First-principles data

[r2SCAN with HSE06 band edges] rutile SnO2 in P42/mnm, Sb on Sn's site, in the growth that favours it most (remark: further charges may be stable): defect formation enthalpy with the Fermi energy at midgap = -1.34 eV
[r2SCAN with HSE06 band edges] corundum (alumina), Rh_Al defect, under the most favorable growth conditions for the defect (remark: further charges may be stable): defect formation enthalpy with the Fermi energy at midgap = 0.71 eV
[r2SCAN with HSE06 band edges] Hf₂N₂S in Immm, Mn_Hf defect, under the most favorable growth conditions for the defect (remark: further charges may be stable): defect formation enthalpy with the Fermi energy at midgap = 1.44 eV
[r2SCAN with HSE06 band edges] ZnTi(BO3)2 in P21/c, Nb on Ti's site, in the growth that favours it most (remark: further charges may be stable): defect formation enthalpy with the Fermi energy at midgap = -0.85 eV
[r2SCAN with HSE06 band edges] Ba₂GaNbO₆ in Fm-3m, W_Nb defect, under the most favorable growth conditions for the defect: defect formation enthalpy with the Fermi energy at midgap = -0.64 eV
[r2SCAN with HSE06 band edges] beta-Ca₃Al₂N₄, Mn_Al defect, under the most favorable growth conditions for the defect: defect formation enthalpy with the Fermi energy at midgap = 1.10 eV
[r2SCAN with HSE06 band edges] BaIn₂O₄ in P2₁/m, La_Ba defect, under the most favorable growth conditions for the defect (remark: further charges may be stable): defect formation enthalpy with the Fermi energy at midgap = -0.24 eV
[r2SCAN with HSE06 band edges] PbB4O7 in Pmn21, Ge on B's site, site 4b at 0.12 0.67 0.49, in the growth that favours it most (remark: further charges may be stable): defect formation enthalpy with the Fermi energy at midgap = 1.72 eV